Task: estimate the r2SCAN result for an O atom (bonded to 2 Ga and 1 Zn; 2.74 Å from the defect) at interstitial H (charge -1; as a hydroxyl; nearest metals Ga at 2.3 Å, In at 2.6 Å, Zn at 3.0 Å, Ga at 3.1 Å and In at 3.1 Å) in reduced-density amorphous InGaZnO4 (ρ = 4.75 g cm⁻³) (remark: such values missed their lab check; a learned potential made the glass; metals trap two of the electrons, and in HSE06 such forms are almost never as stable as charge +1).
Answer: ¹⁷O QCC (C_Q) 5.22 MHz and quadrupolar asymmetry 0.57